First-principles data

1. Sr4N2HBr (space group R-3m), at 300 K: r2SCAN meta-GGA median speed (heat carriers along the worst direction) 1.7 km/s, median lifetime (heat carriers along the worst direction) 31 ps
2. Sr(ClO4)2·4H2O (space group P-1), electrons: HSE06 + SOC Seebeck coefficient at 900 K (doping 1e+18 per cm³) -560 μV/K, Seebeck coefficient at 900 K (doping 1e+19 per cm³) -363 μV/K, Seebeck coefficient at 900 K (doping 1e+20 per cm³) -178 μV/K
3. YSiTe3 (space group P-31m): r2SCAN + SOC (remark: The undoped crystal's own electrons and holes change the coefficient by 10 μV/K or more up to 10¹⁸ per cm³ at 900 K, and the second set's often at heavier doping and lower temperature too. Those values hang on the gap, and on giving electrons and holes the same relaxation time. r2SCAN usually makes a gap too narrow. HSE06 gives these bands a gap of 1.21 eV) undoped carriers of each sign (600 K) 1.5e+16 per cm³, undoped carriers of each sign (900 K) 6e+17 per cm³
4. CuCoCrF6 (space group P-31c): r2SCAN+U and HSE06 electronic permittivity 2.83, ionic permittivity 3.98, refractive index 1.68, birefringence 0.056, reflectance below the gap 0.065, electronic polarisability 9.68 Å³ per formula unit